Compound  Symmetry  Case  Functional  Remark  net spin moment [μ_B/atom]
tetragonal SrMnSb2(101)  P4/nmm  8.1 Å thin film  r2SCAN  not the ground state  0.82
Mn2FePdNi2  P4mm  -  HSE06  -  2.20